Computed values

DFT-r2SCAN predicts that osbornite (TiN) has a density of states within about 0.4 eV of the Fermi level of 0.408 states/eV per atom.
DFT-PBEsol predicts that ordered Ta$_{0.75}$Nb$_{0.25}$ (Fm-3m) has a density of states within about 0.4 eV of the Fermi level of 1.303 states/eV per atom, a shear modulus (Hill average) of 62.84 GPa, a Young's modulus (Hill average) of 170.9 GPa, a highest zone-centre vibration of the computed cell of 190.5 cm⁻¹, an energy of mixing from Nb and Ta in the Im-3m structure of -0.170 meV/atom and a Poisson's ratio (Hill average) of 0.360.
DFT-r2SCAN gives TlCa (R-3m) a density of states within about 0.4 eV of the Fermi level of 0.441 states/eV per atom.
DFT (LDA) gives Sc4Se3N (Pm-3m) a density of states within about 0.4 eV of the Fermi level of 0.442 states/eV per atom.
DFT-PBEsol gives body-centered cubic Na (relaxed from I-43d) a density of states within about 0.4 eV of the Fermi level of 0.456 states/eV per atom and an energy relative to the bcc structure of -0.01 meV/atom.
DFT-PBEsol predicts that ullmannite NiSbS has a density of states within about 0.4 eV of the Fermi level of 0.453 states/eV per atom, a shear modulus (Hill average) of 59.50 GPa, a Young's modulus (Hill average) of 152.2 GPa, an elastic constant C11 of 212.2 GPa, an elastic constant C12 of 66.04 GPa and an elastic constant C44 of 51.85 GPa.
DFT (LDA) gives TiSi$_2$ (I4/mcm) a density of states within about 0.4 eV of the Fermi level of 0.912 states/eV per atom.
rSCAN gives NiOs3Al4 (Im-3m) a density of states within about 0.4 eV of the Fermi level of 0.592 states/eV per atom and an energy of mixing from OsAl and NiAl in the Pm-3m structure of -15.61 meV/atom.
DFT (LDA) gives fcc Cd (remark: doubtful) a density of states within about 0.4 eV of the Fermi level of 0.366 states/eV per atom.
DFT-PBE gives Nb3Sb (Pm-3n) (remark: doubtful) a density of states within about 0.4 eV of the Fermi level of 0.601 states/eV per atom.
DFT-PBEsol predicts that Zr3NbC4 (Pm-3m) has a density of states within about 0.4 eV of the Fermi level of 0.242 states/eV per atom, a shear modulus (Hill average) of 189.6 GPa, a Young's modulus (Hill average) of 456.3 GPa, a highest zone-centre vibration of the computed cell of 568.0 cm⁻¹, an energy of mixing from ZrC and NbC in the Fm-3m structure of 3.114 meV/atom and a Poisson's ratio (Hill average) of 0.203.
DFT-PBEsol gives AlAg3 (Pm-3m) (remark: doubtful) a density of states within about 0.4 eV of the Fermi level of 0.293 states/eV per atom, a shear modulus (Hill average) of 33.65 GPa, a Young's modulus (Hill average) of 92.29 GPa, a Poisson's ratio (Hill average) of 0.371, a longitudinal speed of sound in a polycrystal of 4.277 km/s and a transverse speed of sound in a polycrystal of 1.936 km/s.
DFT-PBE predicts that TiZr$_2$B$_6$ (R-3m) has a density of states within about 0.4 eV of the Fermi level of 0.117 states/eV per atom and an energy of mixing from TiB2 and ZrB2 in the P6/mmm structure of 37.00 meV/atom.
vdW-DF-cx gives PbSc$_3$Se$_4$ (Pm-3m) a density of states within about 0.4 eV of the Fermi level of 0.621 states/eV per atom.
LAK gives AuAg$_3$Mg$_4$Sb$_4$ (P-43m) a density of states within about 0.4 eV of the Fermi level of 0.107 states/eV per atom.
DFT-r2SCAN predicts that VZr$_2$B$_6$ (R-3m) has a density of states within about 0.4 eV of the Fermi level of 0.252 states/eV per atom.